Computed values

According to DFT (LDA), a neutral Zr vacancy in ZrCoNiZn (space group F-43m) (32-atom cell) has an average DOS within approximately ±0.4 eV of the Fermi level of 0.756 states/eV per atom.
At the AM05 level, La substituting for Hf (LaHf) in Co2HfSi2 (space group I4/mmm) (1 in every 5 substituted) shows an average DOS within approximately ±0.4 eV of the Fermi level of 0.614 states/eV per atom.
At the DFT-HSE06 level, Pd7BiAs2 (space group Fmmm) shows an average DOS within approximately ±0.4 eV of the Fermi level of 0.359 states/eV per atom.
At the DFT-r2SCAN level, Zr4Ru7Si6 (space group Im-3m) shows an average DOS within approximately ±0.4 eV of the Fermi level of 0.600 states/eV per atom.
According to DFT-r2SCAN, Pd4Cd5 (space group I4/mmm) has an average DOS within approximately ±0.4 eV of the Fermi level of 0.333 states/eV per atom.
At the DFT-r2SCAN level, Ni substituting for Ta in Ta2Co (space group I4/mcm) (1 in 16) shows an average DOS within approximately ±0.4 eV of the Fermi level of 0.842 states/eV per atom.
At the r2SCAN+SOC level, Li substituting for Pt in fluorite-type PtAl2 (space group Fm-3m) (1 in 16) shows an average DOS within approximately ±0.4 eV of the Fermi level of 0.363 states/eV per atom.
At the AM05 level, Ge substituting for Al (GeAl) (next to 6 Ag and 4 Al) in YAg7Al5 (space group C2) (1 in every 10 substituted) shows an average DOS within approximately ±0.4 eV of the Fermi level of 0.304 states/eV per atom.
According to r2SCAN+rVV10, HfZrNi4 (space group F-43m) has an average DOS within approximately ±0.4 eV of the Fermi level of 0.802 states/eV per atom.
At the vdW-DF2 level, VZnPt7 (space group Imm2) shows an average DOS within approximately ±0.4 eV of the Fermi level of 0.787 states/eV per atom.
According to r2SCAN+rVV10, a neutral Mg vacancy in Mg2Sc3Ni3 (space group P63/mcm) (32-atom cell) has an average DOS within approximately ±0.4 eV of the Fermi level of 0.747 states/eV per atom.
At the DFT-HSE06 level, a neutral interstitial H atom (H_i) in GeSiC (space group P1) (48-atom supercell) shows an average DOS within approximately ±0.4 eV of the Fermi level of 0.054 states/eV per atom.
At the DFT-HSE06 level, Zn substituting for Cu in Pd7Cu2 (space group P-31m) (25% Zn) shows an average DOS within approximately ±0.4 eV of the Fermi level of 0.739 states/eV per atom.
At the BLYP level, Fe3NiN (space group Pm-3m) shows an average DOS within approximately ±0.4 eV of the Fermi level of 1.165 states/eV per atom, a spin polarization near the Fermi level of -39.05 % and a maximum atom-resolved spin moment of 2.023 Bohr magnetons.
At the HSE06+D3(BJ) level, Bi substituting for S (site 3 of 4) in Pt4S4Se3Te (space group Pm) (1 in 8) shows an average DOS within approximately ±0.4 eV of the Fermi level of 0.161 states/eV per atom.
At the LAK level, Y2IrNi3 (space group R-3m) shows an average DOS within approximately ±0.4 eV of the Fermi level of 0.781 states/eV per atom.
At the DFT-PBEsol level, Ta9VMo6 (space group P4mm) (middle one of the dopant pairs) shows an average DOS within approximately ±0.4 eV of the Fermi level of 0.893 states/eV per atom and a pair binding energy (negative = bound) of -0.028 eV.
At the BEEF-vdW level, neutral W on the Mo site (WMo) in WMoCrC3 (space group P3m1) (24-atom supercell) (remark: doubtful: the average over energy may be far from the value at the Fermi level itself, and can even change the other way) shows an average DOS within approximately ±0.4 eV of the Fermi level of 0.257 states/eV per atom.
At the DFT-PBEsol level, neutral La on the Au site (LaAu) (4-fold site) in La2RhAu3Zn4 (space group P-4m2) (30-atom supercell) shows an average DOS within approximately ±0.4 eV of the Fermi level of 0.606 states/eV per atom.
According to DFT-PBEsol, a neutral interstitial O atom (O_i) in HfZr2C2N (space group P3m1) (24-atom supercell) has an average DOS within approximately ±0.4 eV of the Fermi level of 0.163 states/eV per atom.
At the WC level, Ti3Ni13 (space group P-6m2) shows an average DOS within approximately ±0.4 eV of the Fermi level of 1.094 states/eV per atom, a spin polarization near the Fermi level of -18.60 % and a maximum atom-resolved spin moment of 0.540 Bohr magnetons.
At the SG4 level, Au substituting for Pd in Ti2IrPdCu2Al2 (space group P-4m2) (1 in 4) shows an average DOS within approximately ±0.4 eV of the Fermi level of 0.519 states/eV per atom.
At the N12 level, YPt3As (space group I4mm) shows an average DOS within approximately ±0.4 eV of the Fermi level of 0.457 states/eV per atom.
According to N12, neutral Zn on the Mg site (ZnMg) in Mg2ZnIn8 (space group P4/mmm) (33-atom supercell) has an average DOS within approximately ±0.4 eV of the Fermi level of 0.437 states/eV per atom.
At the rMS-RPBEl level, Hf2IrSi2 (space group P4/mbm) shows an average DOS within approximately ±0.4 eV of the Fermi level of 0.346 states/eV per atom.
At the HISS level, Sr5As3 (space group P6_3/mcm) shows an average DOS within approximately ±0.4 eV of the Fermi level of 0.204 states/eV per atom.
At the DFT-HSE06 level, HfTiBi (space group Pnma) shows an average DOS within approximately ±0.4 eV of the Fermi level of 0.510 states/eV per atom.
At the SOGGA level, Y2HfIrSi2 (space group P-4m2) shows an average DOS within approximately ±0.4 eV of the Fermi level of 0.762 states/eV per atom.
At the HSEsol level, a neutral Ga vacancy defect (VGa) in Y2Co2Ga (space group P4/mbm) (30-atom supercell) shows an average DOS within approximately ±0.4 eV of the Fermi level of 0.494 states/eV per atom, a spin polarization near the Fermi level of -11.58 %, a total spin magnetic moment of the cell of 13.88 Bohr magnetons and a maximum atom-resolved spin moment of 1.795 Bohr magnetons.
According to BEEF-vdW, AuCuGe4P4 (space group P2/c) has an average DOS within approximately ±0.4 eV of the Fermi level of 0.313 states/eV per atom.
According to DFT-HSE06, Mn2Ag2AsS6 (space group C2/m) (remark: not the ground state) has an average DOS within approximately ±0.4 eV of the Fermi level of 0.201 states/eV per atom, a spin polarization near the Fermi level of 98.42 % and a maximum atom-resolved spin moment of 3.537 Bohr magnetons.
According to optPBE-vdW, Y3ScTe8 (space group C2) has an average DOS within approximately ±0.4 eV of the Fermi level of 0.392 states/eV per atom.